Compound; Symmetry; Functional; Result
tetragonal MnPdNi6; P4/mmm; PBE; "density 9.064 g/cm³; mean distance to the nearest neighbour 2.527 Å; lattice constant a 3.606 Å; lattice constant c 7.234 Å; mean distance from the Pd site to its 12 nearest neighbours 2.576 Å"
tetragonal Pt5HgP; P4/mmm; PBE; "density 17.56 g/cm³; mean distance to the nearest neighbour 2.548 Å; lattice constant a 3.970 Å; lattice constant c 7.241 Å; mean distance from the Hg site to its 12 nearest neighbours 2.908 Å"